First-principles data

formula  case  method  remark  result
S-adsorbed fcc Rh(111), 1 S atom per simulation cell  periodic surface cell of 100 Å²  r2SCAN + Boltzmann transport  this method missed its lab check  non-specularity 1 − p of electron scattering (0 if specular) 0.790; thickness-normalized surface resistivity contribution, Δρ·t per surface, thick film 4.10 μΩ cm nm; cross section for diffuse scattering per defect 15.7 Å²; surface-defect resistivity increase times thickness, referred to the clean surface, per 1 nm⁻² of defects 0.81 μΩ cm nm
rutile cell of 8 TiO$_{2}$ formula units with 2 Ti replaced with In and 2 Li inserted interstitially  minimum-energy configuration among those examined, no residual stress, sp. gr. C2, rutile parent-cell axes (a ≤ b)  GGA-PBEsol  the same calculation in r2SCAN+rVV10 missed its lab check; the cell is polar, so this may be a frozen ferroelectric's response; undoped rutile TiO2 comes out much too soft  a-axis soft-mode frequency 128 1/cm; soft-mode frequency along the b axis 112 1/cm; soft-mode wavenumber along c 59 1/cm; relative weight of the soft mode in the phonon part of the permittivity (E ∥ a) 0.11; soft-mode fraction of the ionic dielectric constant along b 0.11; soft-mode fraction of the ionic dielectric tensor component ε$_{ion}$,cc 0.23